monoclinic Ca3RhGa3 (space group C2/m)
functional: r2SCAN meta-GGA
defect-free London length λ_L calculated with r2SCAN, including the spin-orbit correction if any: 84 nm
ξ_clean (r²SCAN, incl. spin-orbit coupling correction, if any): 538 nm
λ⟨ω²⟩: 100 meV²
ω_log (r2SCAN, with any SOC correction): 11.7 meV